DFT results

When substitutional Ni on the Al site at the Σ3 (112)[1-10] symmetric tilt grain boundary of CsCl-type NiAl (a single antisite in a boundary cell of area 0.80 nm²) is calculated with DFT (PBEsol) (remark: not checked against measurements), the impurity segregation energy at the most favourable site with respect to a substitutional lattice site in bulk NiAl (negative = exothermic) is -0.43 eV.